According to r2SCAN meta-GGA, Pt2CuAl (P3m1) (remark: without LO-TO splitting) has a highest Γ-point phonon frequency of 371 1/cm.